Calculations on a C atom (bonded to H, 2 C and Zr; one of 5 alike) of intact adsorbed ZrCp(NMe2)3 on fluorinated (1̄11) facet of m-HfO₂ (θ_F = 18.3 nm⁻²) (θ = 0.76 nm⁻²) with HSE06 ΔSCF on r²SCAN+rVV10 geometries (remark: its lab check passed, but had no case like this; the surface is metastable, as it has a lower form; partly dissociated, with a bond stretched by over 18%; a bond of the surface opens) yield a C 1s core-level binding energy (CLBE, from the surface's pre-adsorption vacuum level, aligned to one measured peak) of 291.26 eV.